DFT results

bare monoclinic HfO2(001), F atom (bonded to 2 Hf of the surface; F-surface Hf 2.05 to 2.19 Å) of reacted ClF3 (split into ClF (on O) and 2 × F (on Hf)), coverage 0.95 per nm²
functional: PBEsol ΔSCF on r2SCAN+rVV10 geometries
remark: not checked against measurements; the surface is metastable, as it has a lower form; other products may be lower
F 1s core-level shift vs. the mean of the 3 F atoms bonded to Cl in gas-phase ClF3: -2.01 eV